Crystal, Functional, Remark, Result
a-Zr-Si-Hf-O (cation ratio Zr:Si:Hf = 57:26:17), r2SCAN+rVV10, a learned potential made the glass, high-frequency dielectric constant 4.06; static dielectric constant 17.7
"a-Te-Si (35 at.% Si, balance Te)", r2SCAN+rVV10, a learned potential made the glass; its conductivities tend to be high, 300 K min. thermal conductivity (Cahill-Pohl) 0.25 W/m-K; high-temperature limit of the Cahill-Pohl minimum thermal conductivity 0.25 W/m-K; longitudinal wave velocity 2.31 km s⁻¹; transverse sound velocity 1.26 km s⁻¹
amorphous C50Si50 at 2.539 g/cm³, r2SCAN+rVV10, a learned potential made the glass; the glass is under strong stress, "constant-volume specific heat (harmonic approximation, 100 K) 0.176 J/(g K); constant-volume specific heat (harmonic approximation, 150 K) 0.357 J/(g K); constant-volume specific heat (harmonic approximation, 200 K) 0.524 J/(g K); constant-volume specific heat (harmonic approximation, 250 K) 0.663 J/(g K); constant-volume specific heat (harmonic approximation, 300 K) 0.774 J/(g K); constant-volume specific heat (harmonic approximation, 400 K) 0.928 J/(g K)"
amorphous Ta54Si30Al8La8 oxide, r2SCAN+rVV10, a learned potential made the glass; this method failed its lab check; its conductivities tend to be low, k_AF (T = 100 K) 0.328 W/m-K; k_AF (T = 150 K) 0.433 W/m-K; k_AF (T = 200 K) 0.508 W/m-K; k_AF (T = 250 K) 0.563 W/m-K; k_AF (T = 400 K) 0.665 W/m-K; k_AF (T = 500 K) 0.702 W/m-K
"amorphous hafnium barium silicon aluminum oxide (Ba/(Hf+Ba+Si+Al) = 0.27, Si/(Hf+Ba+Si+Al) = 0.2, Al/(Hf+Ba+Si+Al) = 0.09)", r2SCAN+rVV10, a learned potential made the glass, average BEC of Al 2.77 e; average BEC of Ba 2.76 e; average BEC of Hf 4.51 e; average BEC of O -2.15 e; average BEC of Si 3.22 e
amorphous Sb16Si16Se68, r2SCAN with HSE06's shift, a learned potential made the glass, refractive index at 1550 nm 2.614
"a-Si₀.₆₂₃B₀.₃₇₇:H (23 at.% H, 2.258 g/cm3)", r2SCAN+rVV10, a learned potential made the glass; this method failed its lab check; its conductivities tend to be low, k_AF (T = 100 K) 0.357 W/m-K; k_AF (T = 150 K) 0.467 W/m-K; k_AF (T = 200 K) 0.533 W/m-K; k_AF (T = 250 K) 0.574 W/m-K; k_AF (T = 400 K) 0.633 W/m-K; k_AF (T = 500 K) 0.651 W/m-K
"a-HfAlON (32.2 at.% Hf, 5.7 at.% Al, 40.4 at.% O and 21.7 at.% N)", r2SCAN with HSE06's shift, a learned potential made the glass, calculated optical band gap E_g from the Tauc plot 3.565 eV; refractive index at 633 nm 2.308
"a-Te-Sb-Ga (30 at.% Sb and 23 at.% Ga, balance Te)", r2SCAN+rVV10, a learned potential made the glass, "constant-volume specific heat (harmonic approximation, 500 K) 0.219 J/(g K); constant-volume specific heat (harmonic approximation, 600 K) 0.220 J/(g K)"
"a-Te-As-Ge (38 at.% As and 22 at.% Ge, balance Te)", r2SCAN with HSE06's shift, a learned potential made the glass, refractive index at 1550 nm 4.224
amorphous La77Lu23 oxynitride with 14% N, r2SCAN+rVV10, a learned potential made the glass, average BEC of La 4.00 e; average BEC of Lu 3.40 e; average BEC of N -3.30 e; average BEC of O -2.67 e
"amorphous tantalum yttrium zirconium oxide (Y/(Ta+Y+Zr) = 0.34, Zr/(Ta+Y+Zr) = 0.08)", r2SCAN+rVV10, a learned potential made the glass, high-frequency dielectric constant 4.30; static dielectric constant 19.9
"a-Se-Ge-As-Te (22 at.% Ge, 14 at.% As and 11 at.% Te, balance Se)", r2SCAN+rVV10, a learned potential made the glass, "constant-volume specific heat (harmonic approximation, 500 K) 0.297 J/(g K); constant-volume specific heat (harmonic approximation, 600 K) 0.299 J/(g K)"
a-Ti-Ge-O (cation ratio Ti:Ge = 90:10), r2SCAN+rVV10, a learned potential made the glass, high-frequency dielectric constant 5.41; static dielectric constant 28.1
"Cu-Nb metallic glass (28 at.% Nb, balance Cu)", DFT-r2SCAN, a learned potential made the glass, density 8.754 g/cc; average coordination number 12.287; average bond distance 2.673 Å; per-atom formation energy 0.139 eV/atom
"amorphous hafnium lanthanum silicon aluminum oxide (La/(Hf+La+Si+Al) = 0.23, Si/(Hf+La+Si+Al) = 0.14, Al/(Hf+La+Si+Al) = 0.05)", r2SCAN+rVV10, a learned potential made the glass; this method failed its lab check; its conductivities tend to be low, k_AF (T = 600 K) 0.832 W/m-K